Computed values

hydrogen interstitial defect in amorphous In-Ga-Zn oxide of metal composition In:Ga:Zn = 1:3:6, mean over 8 sites with 3 Zn around the hydroxyl's O
functional: HSE06
remark: a learned potential made the glass; not checked against measurements
lowest single-hop oxygen-to-oxygen proton migration barrier, charge +1: 0.77 eV

metathesis reaction Ga(CH3)3 + Si2H6 → GaH(CH3)2 + CH3SiH2SiH3 in the gas phase
functional: ωB97X-D3(BJ)
Ga–C interatomic distance for the bond that reacts in the first reactant: 1.97 Å
Mayer bond index for the Ga-C bond that reacts in the first reactant: 1.03
Ga Hirshfeld charge (first reactant): 0.52 e
bond distance d(Si–H) (reactant 2, reacting bond): 1.49 Å
Si–H Mayer bond order in the second reactant (reacting bond): 0.95
second reactant's Hirshfeld charge on the reaction-site silicon atom: 0.2 e

layer of adsorbed CN on Si-terminated hexagonal MoSi2(10-11), 1.07 nm² surface supercell
functional: RPBE//rev-vdW-DF2
remark: not checked against measurements; the surface itself rearranges
ΔEf per adsorbate at θ = 0.9 nm⁻² (ref. CH4(g), NH3(g), H2(g)): 2.49 eV
ΔEf per adsorbate at θ = 3.7 nm⁻² (ref. CH4(g), NH3(g), H2(g)): 2.77 eV
ΔEf per adsorbate at θ = 5.6 nm⁻² (ref. CH4(g), NH3(g), H2(g)): 2.85 eV
ΔEf per adsorbate at θ = 7.5 nm⁻² (ref. CH4(g), NH3(g), H2(g)): 2.88 eV
ΔEf per adsorbate at θ = 8.4 nm⁻² (ref. CH4(g), NH3(g), H2(g)): 2.88 eV

zinc blende boron phosphide, beryllium dopant on a boron site, charge state -1, free-carrier scattering neglected, defect concentration 1 × 10²⁰ cm⁻³
functional: HSE06 (partly with r2SCAN force constants) + T-matrix and Boltzmann transport
remark: the same calculation in r2SCAN missed its lab check on dopants that give free carriers
average phonon-defect scattering rate at 1.5 THz due to the mass difference only: 0.00011 ns⁻¹
average phonon-defect scattering rate at 2 THz due to the mass difference only: 0.00036 ns⁻¹
average phonon-defect scattering rate at 3 THz due to the mass difference only: 0.0019 ns⁻¹
average phonon-defect scattering rate at 4 THz due to the mass difference only: 0.0063 ns⁻¹
average phonon-defect scattering rate at 6 THz due to the mass difference only: 0.043 ns⁻¹
average phonon-defect scattering rate at 8 THz due to the mass difference only: 0.19 ns⁻¹

bare Mo(110) surface, etch step HBr(g) → Br (on 3 Mo) + H (on 3 Mo) (HBr breaking its H-Br bond), surface unit cell of 1.12 nm²
functional: rev-vdW-DF2//r2SCAN+rVV10
remark: not checked against measurements
reaction energy referenced to the separated reactants: -2.62 eV

wurtzite GaN with 8.33% In on the cation sublattice, relaxed lattice parameters and positions (zero stress), one Ga44In4N48 SQS, no configurational averaging
functional: r2SCAN+rVV10
remark: this method missed its lab check
basal-plane high-frequency permittivity ε∞,11, 3 ∥ c: 5.55
ion-clamped dielectric constant parallel to c: 5.72

non-crystalline In2O3, O atom (bonded to 4 In; 3.67 Å from the defect) at an O vacancy (charge +2; the missing O was bonded to 4 In; nearest metals In at 2.1 Å, In at 2.2 Å, In at 2.9 Å, In at 3.0 Å and In at 3.9 Å)
functional: LAK on r2SCAN geometries
remark: such values missed their lab check; a learned potential made the glass
¹⁷O quadrupolar coupling constant C_Q: 3.29 MHz

pristine Co(0001), P atom (in PH2; bonded to 2 H, and to 3 Co of the surface) of reacted PH3 (split into PH2 (on Co) and H (on Co)), adsorption density 1.19 nm⁻²
functional: PBEsol ΔSCF on r2SCAN+rVV10 geometries
remark: its lab check passed, but had no case like this; other products may be lower
P 2p3/2 core-level binding energy (CLBE, Fermi-level reference, aligned to one measured peak): 129.56 eV

thermal atomic layer deposition of rhodium on Rh(111) from (1,3-butadiene)(cyclopentadienyl)rhodium with N2H4 as the co-reactant, doses: 10 Pa for 2 s then 100 Pa for 10 s, with 5 s purges
functional: a mean-field microkinetic model on r2SCAN+rVV10//rev-vdW-DF2 (worse than guessing on published processes)
remark: this model missed its lab check; the precursor already loosens a ligand as it lands; the model has no sink for the precursor's carbon, so any that stays limits growth; the slab's lower magnetic state isn't used; no growth of Rh, with solid C favoured; that may be false, as this functional puts deposition too far uphill; not yet steady
net GPC (Rh, 300 °C): 0.00 atoms/nm²

freestanding monolayer h-BN with Ti substituted at the B site
functional: r2SCAN+rVV10
remark: the electrons may not be bound; the conduction band edge is a weakly bound state; such values missed their lab check
Ec − ε(0/-): 0.63 eV

m-hafnium oxide, tin dopant on a hafnium site, direction-averaged, q = -2, n_def = 1e20 cm⁻³, carrier-phonon scattering not included
functional: PBEsol (partly with r2SCAN force constants) + T-matrix and Boltzmann transport
remark: the same calculation in r2SCAN missed its lab check on dopants that give free carriers; the defect's scattering is probably a little low; the host's anharmonic force constants fit less well than usual
κL (300 K, defect IFC perturbation only): 10.5 W m-1 K-1

native oxide of Co metal (wurtzite CoO(0001) model, 5.7 bridging OH groups per nm²), inhibitor layer of 3-hexyne (bound by hexyne + H* → C6H11*), 1.40 nm² surface unit cell
functional: rev-vdW-DF2//r2SCAN+rVV10
remark: r2SCAN+rVV10 missed its lab check on layers' densities and losses; this layer may not form; this method nearly closes the oxide's gap
incremental reaction energy per molecule from 0 to 0.7 molecules per nm²: -1.90 eV
incremental reaction energy per molecule from 0.7 to 1.4 molecules per nm²: -2.02 eV
incremental reaction energy per molecule from 1.4 to 2.1 molecules per nm²: -1.95 eV
incremental reaction energy per molecule from 2.1 to 2.8 molecules per nm²: -1.53 eV
incremental reaction energy per molecule from 2.8 to 3.6 molecules per nm²: -0.93 eV

NH2/NH-terminated amorphous Si3N4 (4.3 NH2/nm², 4.3 NH/nm²), reaction [C2H2N3]* + HfCp(NMe2)3 → NMe2* + [C2H2N3]Hf(C5H5)(NMe2)2 (HfCp(NMe2)3 = (cyclopentadienyl)tris(dimethylamido)hafnium) at a full inhibitor layer of 1,2,4-triazole (bound by triazole + NH2* → C2H2N3* + NH3; 3.4 per nm²), 1.16 nm² surface unit cell
functional: optB88-vdW//r2SCAN+rVV10
remark: not checked against measurements; its edge-sharing tetrahedra may be unusually reactive; one patch of a glass that a learned potential made; the slab has a lower form
final-state energy with products adsorbed, relative to reactants at infinite separation: -1.99 eV

aqueous cleavage of the Si-O bond of Si(OSiH3)2F-OSiH3 (a cluster model of SiO2) by water (helped by NH4⁺), extra explicit waters: 3, etchant: 1 M, mechanism: associative
functional: ωB97M-V/SMD//B3LYP-D4
remark: this method missed its lab check
gas-phase electronic contribution to the activation free energy at 25 °C: 41.1 kJ/mol
continuum solvation component of the Gibbs free energy barrier at 25 °C: -57.9 kJ/mol
ZPE contribution to ΔG‡ at 25 °C: 16.5 kJ/mol
thermal contribution to the activation enthalpy (excluding zero-point energy) at 25 °C: -7.4 kJ/mol
entropic component of the activation free energy (−TΔS, 25 °C): 74.1 kJ/mol

gaseous [VH4]2
functional: ωB97M(2)//PBE0-D3(BJ)
remark: a species has a lower, rearranged form
EBS(MS = 0) − E(S = 1): 44.0 kJ/mol

gas-phase reaction MoO2(OH)2 → MoO2(OH) + OH
functional: ωB97M(2)//PBE0-D3(BJ)
remark: not checked against measurements
bond dissociation enthalpy at 298 K: 451.9 kJ/mol

bare W(110) surface, reaction [C2H5S]* + Hf(NMe2)4 → NMe2* + [C2H5S]Hf(NMe2)3 (Hf(NMe2)4 = tetrakis(dimethylamido)hafnium) at a full inhibitor layer of diethyl sulfide (bound by Et2S → C2H5S* + C2H5*; 2.7 per nm²), less one molecule per cell,, cell footprint 1.48 nm², gas pressure set to 10 Pa
functional: transition-state theory on r2SCAN+rVV10
remark: not checked against measurements; from a constrained structure, not a true saddle; the products lie above the transition state; with estimated vibrations
log10 of the first-order pre-exponential factor for reaction of the adsorbed species in s⁻¹ at 250 °C: 8.5
log10 of the rate constant from the adsorbed state in s⁻¹ at 250 °C: -3.4

amorphous indium gallium zinc oxide with an atomic ratio of In:Ga:Zn = 4:1:1, O atom (bonded to 2 In and 1 Zn; 2.89 Å from the defect) at an O vacancy (charge +2; the missing O was bonded to 3 In and 1 Zn; nearest metals In at 2.4 Å, In at 2.4 Å, In at 2.5 Å, Zn at 2.5 Å and Zn at 3.2 Å)
functional: LAK on r2SCAN geometries
remark: such values missed their lab check; a learned potential made the glass
¹⁷O quadrupolar coupling constant C_Q: 5.32 MHz

the gas-phase dissociative ionization e⁻ + FeO2 → FeO + O⁺ + 2 e⁻
functional: B2GP-PLYP-D3(BJ)//ωB97X-D3(BJ)
remark: not checked against measurements; a ground state's spin is unsure
thermodynamic energy threshold E_thr at 0 K: 17.91 eV

gas-phase dissociative electron attachment e⁻ + nPrCOOH → nPr + HOCO⁻, parent molecule: butyric acid
functional: ωB97M-V//ωB97X-D3(BJ)
remark: not checked against measurements
thermodynamic energy threshold E_thr at 0 K: 2.53 eV

Os2Al3 (space group No. 139), disorder due to antisite defects, long-range order parameter 0.75, where 1 is ordered and 0 random, begun with parallel moments, atoms at rest, averaged over directions, two spin channels in parallel
functional: PBEsol + Kubo-Greenwood
remark: not checked against measurements; spin mixing could raise it; the true value may be far higher, owing to localization; spin-orbit coupling, which is left out, would probably raise it
ρ_res: 350 micro-ohm cm

non-crystalline Ga-Zn oxide of metal composition Ga:Zn = 1:5, O atom (bonded to 4 Zn; 2.73 Å from the defect) at interstitial H (charge -1; as H on metal; nearest metals Zn at 1.6 Å, Zn at 1.7 Å, Zn at 2.2 Å, Zn at 2.8 Å and Zn at 3.2 Å)
functional: HSE06 on r2SCAN geometries
remark: such values missed their lab check; a learned potential made the glass; usually not the lowest form at this charge; includes a lasting rearrangement of the glass
¹⁷O quadrupolar coupling constant C_Q: -2.00 MHz

the gas-phase dissociative electron attachment e⁻ + LaO(OH) → La(OH) + O⁻
functional: B2GP-PLYP-D3(BJ)//ωB97X-D3(BJ)
remark: not checked against measurements
thermodynamic energy threshold E_thr at 0 K: 5.74 eV

reduction half-reaction [RuF(OH)2(H2O)3]⁺ + H⁺ + e⁻ ⇌ [RuF(OH)(H2O)4]⁺ in aqueous solution
functional: ωB97M-V/C-PCM//B3LYP-D4 with no outer waters
remark: the same calculation in ωB97M-V/SMD missed its lab check
standard reduction potential vs. SHE: 1.22 V